Compound	Symmetry	System	Functional	Remark	Electron affinity χ [eV]	observed
Janus PtSSe	P3m1	sheet, 1 layer	optB88-vdW	doubtful	4.9	-
(11-20) rhombohedral germanium telluride surface	-	12.7 Å thick	PBE0@PBE	-	3.7	GeTe (R3m): electron affinity 4.2 eV (2e+20 carriers per cm³, from Al-Al2O3-GeTe junction, tunnelling)
(010) Al2AsN surface	Cm, No. 8	3.6 Å thick	DFT (PBEsol)	-	3.3	-
wurtzite MgTe	P63mc	(10-10) surface, 11.9 Å film	DFT (PBEsol)	-	3.4	-
(10-10) GaN3Sc2 surface	P-3m1, No. 164	5.5 Å thick	PW91	-	3.4	-
I4MgZn	P2/m, No. 10	atomically thin sheet, 1L	r²SCAN+D3(BJ)	-	4.0	-
BiSbSe2Te	-	atomically thin sheet	HSE03	doubtful	4.6	-
Cs2ZrI6	Fm-3m	(111) surface, 20.0 Å film	HSE06@PBE	-	3.1	-